Task: estimate the HSE06 result for Ni on Ga's site in wurtzite GaN [P63mc] (charge -1, spin 1, about C1 symmetry, nucleus: Ga with 4 N at 1.91 to 1.96 Å, 3.13 Å from the atom with the most spin) (remark: the isotropic part lacks core polarization).
Answer: A_iso(⁶⁹Ga) 9.86 MHz and anisotropic part (A∥ − a_iso)/2 of the ⁶⁹Ga hyperfine interaction 0.90 MHz

Task: estimate the DD-PBE0 on HSE06 geometries result for the Al–vacancy complex (Al(Ga)–Vac(Ga)) in monoclinic Ga2O3 (charge -1, spin 1, on the Ga site with 4 O at a mean 1.84 Å and the Ga site with 4 O at a mean 1.84 Å, about C2h symmetry, nucleus: Ga with 4 O at 1.82 to 1.88 Å, 3.23 Å from the atom with the most spin, mean of 4 alike) (remark: the isotropic part lacks core polarization).
Answer: A_iso(⁶⁹Ga) -1.53 MHz and anisotropic part (A∥ − a_iso)/2 of the ⁶⁹Ga hyperfine interaction 0.20 MHz